{"compound": "Cd-doped wurtzite ZnO with Cd on 8.33% of cation sites", "system": "(0001)-oriented film at +2% epitaxial strain, biaxial, one Zn44Cd4O48 special quasirandom structure, uniform switching through the hexagonal layered (h-BN-type) phase", "method": "DFT-LDA", "remark": "not checked against measurements", "energy barrier for polarization reversal [meV per formula unit]": 162.5, "relative energy of the reversed state (initial state = 0, dopants not redistributed) [meV per formula unit]": 0.0, "Ps = ΔP/2 along the c axis [μC/cm²]": 77.1}
{"compound": "single palladium adatom at an A-type step, with its square microfacet, on Au(111)", "method": "transition-state theory on r2SCAN+rVV10", "remark": "this method missed its lab check on barriers; only a scale, as the barrier is under 3 kT", "on-terrace surface-diffusion hopping rate per path at 400 °C [s⁻¹]": 1.1e+11}
{"compound": "cubic NbC", "space_group": "Fm-3m, #225", "system": "one extra Ga atom, having replaced one C by kick-out, that C pushed off its site", "method": "r2SCAN meta-GGA", "Ga Bader charge [e]": -0.41, "atomic magnetic moment of gallium [μB]": 0, "defect relaxation volume [Å³]": 19.5, "d_min(Ga-C) [Å]": 1.94, "d_min(Ga-Nb) [Å]": 2.44}
{"compound": "aqueous oxidation of the Si-H bond of Si(CH3)3-H (a cluster model of hydrogen-rich SiC or SiCO) by peracetic acid", "system": "one-step oxidation, [etchant] = 1 M, 3 extra explicit H2O", "method": "ωB97M-V/SMD//B3LYP-D4", "remark": "this method missed its lab check; probably too high, as this functional overestimates saddles with a long O-O bond", "electronic energy of the transition state relative to the separated reactants (Si-O forms, H-O forms, Si-H breaks, O-O breaks and 2 H transfers) [kJ/mol]": 87.3}
{"compound": "BaZrO3 in the perovskite structure with 1 Na and 1 F substituting for Ba and O, respectively, per 8 f.u.", "system": "minimum-energy configuration among those tried, full stress relaxation, space group 38 (Amm2)", "method": "r2SCAN+rVV10", "remark": "not checked against measurements", "mean bond distance around Ba [Å]": 2.935, "shortest nearest-neighbour bond length at Ba sites [Å]": 2.796, "Ba-site ECoN": 11.6, "largest deviation of Ba from its ideal lattice site [Å]": 0.06, "mean bond distance around Na [Å]": 2.868, "shortest nearest-neighbour bond length at Na sites [Å]": 2.716}
{"compound": "the aqueous equilibrium [Zr(C2H3O2)(OH)(H2O)5]²⁺ + C2H4O2 ⇌ [Zr(C2H3O2)2(H2O)4]²⁺ + 2 H2O", "system": "ligand, in any protonation state: acetate", "method": "LC-ωPBE-D3(BJ)/SMD//B3LYP-D4 with no outer waters", "remark": "not checked against measurements, and ωB97M-V/SMD's mean absolute error on binding constants is 9.3 log units", "log K at 25 °C": 2.8}
{"compound": "2H-WSe2", "space_group": "P63/mmc", "system": "Re on W's site, net spin 0 μB at charge +1 and 1 μB at charge 0", "method": "HSE06 hybrid DFT", "remark": "such energies were too low in their lab check", "vertical transition energy for radiative electron capture, initial charge state +1 [eV]": 0.18, "vertical optical ionization energy, electron to the conduction band, initial charge state 0 [eV]": 0.65, "photon energy of vertical emission on hole capture at charge 0, if radiative [eV]": 0.78, "Franck-Condon photoionization energy for hole release from charge +1 [eV]": 1.25}
{"compound": "monoclinic HfO2", "space_group": "P2_1/c, #14", "system": "Si_Hf–Sr_Hf pair, charge -1, spin 1/2, about C1 symmetry, nucleus: O with 1 O at 2.08 Å and 3 Hf at 2.10 to 2.16 Å, with the most spin", "method": "HSE06 hybrid DFT", "remark": "this charge is never the stable one", "¹⁷O hyperfine coupling (Axx + Ayy + Azz)/3 [MHz]": -79.7, "uniaxial hyperfine constant b of the oxygen-17 nucleus (A∥ = a + 2b) [MHz]": -83.2, "quadrupolar coupling constant χ of oxygen-17 [MHz]": -6.91, "quadrupolar asymmetry parameter ηQ": 0.21, "integrated spin magnetization in the atom's Voronoi volume [electrons]": 0.503, "Ns↑ − Ns↓ in the atom's PAW sphere [electrons]": 0.013}
{"compound": "TiN(111), with a full layer of NH in the places of the next N", "system": "surface N atom (bonded to 3 Ti, and to Ti of the adsorbate; 0.1 Å above the adsorbate-free surface's top heavy atom) beside the adsorbed product of the step N-H* + Ti(OiPr)4 → N-Ti(OiPr)3* + iPrOH, coverage 1.08 per nm²", "method": "PBEsol ΔSCF on r2SCAN+rVV10 geometries", "remark": "its lab check passed, but had no case like this; an idealized termination; the product may have lower forms; the hole is probably overscreened in this small cell", "N 1s core-level binding energy relative to EF (calibrated against one experimental peak) [eV]": 396.45, "N 1s CLS relative to the substrate component [eV]": -0.98}
{"compound": "a-Ga-Zn-O (cation ratio Ga:Zn = 5:1)", "system": "O atom (bonded to 2 Ga and 1 Zn; 3.31 Å from the defect) at interstitial H (charge -1; as H on metal; nearest metals Ga at 1.6 Å, Zn at 1.9 Å, Ga at 3.0 Å, Ga at 3.2 Å and Ga at 3.2 Å)", "method": "LAK on r2SCAN geometries", "remark": "such values missed their lab check; a learned potential made the glass; usually not the lowest form at this charge", "¹⁷O quadrupole coupling C_Q (eQV_zz/h) [MHz]": 5.40}
{"compound": "first intermediate in the aqueous cleavage of the Si-Si bond of Si(OH)3-SiF3 (a cluster model of silicon) by HF", "system": "3 further explicit waters, etchant at 1 mol/L, associative path; at this point: adduct", "method": "B3LYP-D4/C-PCM", "interatomic distance r(Si-Si) for the bond to the departing group [Å]": 2.422, "silicon–fluorine distance in the new bond [Å]": 1.711, "∠(new ligand–central atom–leaving group) [°]": 177}
{"compound": "hydroxylated bixbyite Y2O3(111), with 3.1 bridging OH per nm²", "system": "reaction O-H* + TiCl4 → O-TiCl3* + HCl (first ligand exchange), 1.94 nm² cell", "method": "rev-vdW-DF2//r2SCAN+rVV10", "remark": "r2SCAN+rVV10 missed its lab check on barriers; a lower path may exist", "surface reaction barrier from the adsorbed reactant, E_act [eV]": 0.75, "saddle-point energy relative to the separated reactants [eV]": -1.92, "backward barrier from the adsorbed products [eV]": 0.03}
{"compound": "anatase (TiO2)", "system": "point defect Sc_Ti, net spin moment: 1 μB for charge 0, 0 μB for charge -1", "method": "HISS", "remark": "the same atoms are lower as another defect; such values missed their lab check", "Franck–Condon energy EFC in final charge state 0, from the ground-state geometry of initial charge state -1 [eV]": 1.54, "mean number of phonons emitted (Huang–Rhys factor) on relaxing in charge state 0 from the charge -1 geometry": 34, "effective vibrational energy ħΩ of the charge 0 state along the 0/-1 configuration coordinate [meV]": 41, "Franck–Condon energy EFC in final charge state -1, from the ground-state geometry of initial charge state 0 [eV]": 1.68, "mean number of phonons emitted (Huang–Rhys factor) on relaxing in charge state -1 from the charge 0 geometry": 35, "effective vibrational energy ħΩ of the charge -1 state along the 0/-1 configuration coordinate [meV]": 44}
{"compound": "amorphous In-Ga oxide (In:Ga = 1:5)", "system": "Ga atom (bonded to 5 O at 1.90 to 2.03 Å) (the higher in coupling of 2 such), defect-free, quenched sample 3", "method": "LAK on r2SCAN geometries", "remark": "such values missed their lab check; a learned potential made the glass", "⁷¹Ga quadrupolar coupling constant C_Q [MHz]": -14.8}
{"compound": "reaction Ru(acac)2(CO)2* + O* → Ru(CH3C(O)CHC(CH2)O)(acac)(CO)2* + OH* on Ru(10-15) precovered with 5.9 O per nm²", "system": "1.69 nm² cell, acac: acetylacetonate", "method": "optB88-vdW//rev-vdW-DF2", "remark": "the same calculation in rev-vdW-DF2 missed its lab check on clean surfaces' barriers; the layer rearranges into a higher form than its reference, and a lower one may exist; the search may have missed a lower arrangement of the layer; the clean surface's cell may differ in width", "transition-state energy relative to that on the clean surface, both referenced to the gas phase [eV]": 2.00}
{"compound": "amorphous SiO2 with 4.1 OH/nm²", "system": "reaction O-H* + SiMe2(NMe2)2 → O-SiMe2(NMe2)* + HNMe2 (first ligand exchange), surface cell area 1.45 nm²", "method": "r2SCAN+rVV10", "remark": "this method missed its lab check on barriers; a higher saddle may lie on the way; one patch of a glass that a learned potential made; other bonds change too; the saddle covers only a later part of the step; the saddle covers only part of the step", "backward barrier from the adsorbed products [eV]": 1.07}